Computed values

w-AlN, carbon-on-aluminum substitution, q = 0, 1 unpaired e⁻, off-site C by DFT-HSE06 → shortest C–N distance among the neighbors of C and of its initial site 1.48 angstrom, stretching constant k(C–N) for the nearest N among atoms neighboring C or its starting site 13.0 eV/Å², interatomic distance from C to each of its 2nd to 3rd nearest N among the neighbours of C and of its original site 1.49 angstrom, C–N bond-stretching force constant k (2nd–3rd closest N among the neighbours of C and of its original site) 12.2 eV/Å², distance r(C–N) to the 4th nearest N (counting atoms neighbouring C or its site before relaxation) 2.75 angstrom, stretching constant k(C–N) for the 4th nearest N among atoms neighboring C or its starting site 0.3 eV/Å²